Q: What does r2SCAN+rVV10 give for AgAs8Cd7Sb8Sn8 (space group P1, triclinic)?
A: The net moment is 0.00 μB per atom.

Task: estimate the HSE06 result for MoO6Sr3 (space group R-3, rhombohedral).
Answer: net moment 0.00 μB per atom

Task: estimate the r2SCAN+rVV10 result for NbSbSc (space group I4/mmm, tetragonal).
Answer: net moment 0.00 μB per atom

Task: estimate the r2SCAN+rVV10 result for YZrSn (space group I4/mmm).
Answer: net moment 0.50 μB per atom

Q: What does HSE06 give for CrNdO4Sr (space group I4mm, tetragonal) (remark: 4f moments left out)?
A: The net moment is 0.00 μB per atom.

Task: estimate the r²SCAN result for CaZn5 (space group P6/mmm).
Answer: net moment 0.00 μB per atom

Q: What does PBEsol give for spiroffite-type Co2O8Te3?
A: The net moment is 0.00 μB per atom.

Task: estimate the HSEsol result for Ag16Ca7HgTe16 (space group C2/m, monoclinic).
Answer: net moment 0.00 μB per atom

Task: estimate the HSEsol result for As4CdGeIn2 (space group I-42m, tetragonal).
Answer: net moment 0.00 μB per atom

Task: estimate the r²SCAN result for Ag6Mg3Zn (space group P4mm, tetragonal).
Answer: net moment 0.00 μB per atom

Q: What does r²SCAN give for Ba24CrO40Sn7 (space group I-4, tetragonal) (remark: the magnetic order is undecided)?
A: The net moment is 0.03 μB per atom.

Task: estimate the r²SCAN result for dicalcium ruthenate (Ca2RuO4) (space group P21/c, monoclinic).
Answer: net moment 0.29 μB per atom

Q: What does r²SCAN give for Ba5Sb2O2 (space group Ima2)?
A: The net moment is 0.00 μB per atom.

Task: estimate the r²SCAN result for TbInGe2O7 (space group C2/c) (remark: 4f moments left out).
Answer: net moment 0.00 μB per atom

Task: estimate the r²SCAN result for IrTa8 (space group I4/mmm, tetragonal).
Answer: net moment 0.00 μB per atom

Q: What does r²SCAN give for Au3LaSn2 (space group P6/mmm, hexagonal)?
A: The net moment is 0.00 μB per atom.

Q: What does r²SCAN give for As4O12Zr (space group Pbcn, orthorhombic)?
A: The net moment is 0.00 μB per atom.

Q: What does r2SCAN+rVV10 give for NiS3Sb (space group C2/m, monoclinic)?
A: The net moment is 0.00 μB per atom.

Task: estimate the r2SCAN+rVV10 result for KLi2As (space group Pmmn).
Answer: net moment 0.00 μB per atom

Task: estimate the r²SCAN result for hexagonal GaMnNi.
Answer: net moment 1.33 μB per atom

Q: What does PBEsol give for Ge15Hf24V (space group Imm2, orthorhombic)?
A: The net moment is 0.00 μB per atom.

Task: estimate the r2SCANh result for Ag8Ga7InS8Se8 (space group P1, triclinic).
Answer: net moment 0.00 μB per atom

Q: What does HSEsol give for CsLa3O5 (space group Pnma, orthorhombic)?
A: The net moment is 0.00 μB per atom.

Q: What does HSE06+D3 give for HfMoSb4 (space group Cm)?
A: The net moment is 0.00 μB per atom.